Simulation summary

1. Cu₂MnGeSe₄ (Pmn2₁): r²SCAN hole mass (along a) 0.60 m_e, hole mass (along b) 2.2 m_e, hole mass (along c) 2.3 m_e
2. LaScTiIr₂ (I4̄m2): r²SCAN plasma frequency 2.41 eV, rms Fermi velocity 2.48 ×10⁵ m/s, resistivity times mean free path 23.2 ×10⁻¹⁶ Ω m², lowest plasma frequency 2.28 eV, highest plasma frequency 2.47 eV, resistivity times mean free path along best axis 21.4 ×10⁻¹⁶ Ω m²
3. CsAcSnSe₃ (P2₁/m): r2SCAN+rVV10 mean Bader charge (Cs) 0.80 e, mean Bader charge (Ac) 1.99 e, mean Bader charge (Sn) 0.73 e, mean Bader charge (Se) -1.17 e
4. RbAgPtF₆ (P312): HSE06 calculated least direct gap 4.35 eV, calculated band gap with spin-orbit coupling 4.29 eV, calculated least direct gap with spin-orbit coupling 4.32 eV